Computed values

Q: What does r²SCAN give for Cu (fcc) sigma-7 (321)[-111] symmetric tilt grain boundary with Co solute (solute swapped for a Cu atom 1.8 Å from the plane of the boundary, one per 0.96 nm² of boundary area) (remark: this method missed its lab check)?
A: The segregation energy relative to a substitutional site in bulk Cu (negative = favorable segregation) is 0.01 eV.

Q: What does r²SCAN give for Ta at the coincidence interface of Cu(111) with Ta-terminated WC-type TaN(0001) (area per solute 0.66 nm², supercell with 4:3 surface cells, rotation angle 30°, in-plane strains in TaN of -0.6% and -0.6%) (remark: not checked against measurements; an idealized interface, with no sites tried inside the TaN)?
A: The solute binding energy at the most stable site relative to a substitutional site in bulk Cu, negative if bound is -0.66 eV.